First-principles data

crystal, space group, theory, index of refraction at 589 nm for light polarized perpendicular to the ab-plane, index of refraction along b at a wavelength of 589 nm, refractive index na at 589 nm
monoclinic hafnium triselenide, P2_1/m, r²SCAN+rVV10 shifted to the HSE06 gap, 3.00, 3.76, 4.14